Computed values

Q: What does LAK on r²SCAN geometries give for an O atom (bonded to 1 In, 1 Ga and 1 Zn; 3.28 Å from the defect) at interstitial H (charge -1; as H on metal; nearest metals Ga at 1.6 Å, Zn at 2.4 Å, Ga at 3.3 Å, Zn at 3.4 Å and Zn at 3.5 Å) in amorphous InGaZnO4 of low density (4.75 g/cm³) (remark: such values missed their lab check; a learned potential made the glass; usually not the lowest form at this charge)?
A: The ¹⁷O NMR quadrupolar coupling parameter C_Q is 3.92 MHz.